DFT results

tetragonal intermetallic Cs<sub>2</sub>LiLaBi<sub>2</sub> in No. 115
functional: DFT-r2SCAN
density: 5.25 g/cm³
energy above competing phases: -6 meV/atom
cohesive energy: 2.72 eV/atom

monoclinic Ta<sub>2</sub>O<sub>5</sub> (tantalum pentoxide) in No. 12
functional: DFT-r2SCAN
density: 7.59 g/cm³
energy above competing phases: 14 meV/atom
cohesive energy: 7.38 eV/atom
measured: Ta2O5 (phase not stated): density = 7.8 g/cm³; Ta2O5 (rhombic): cohesive energy = 7.1745 eV per atom (0 K)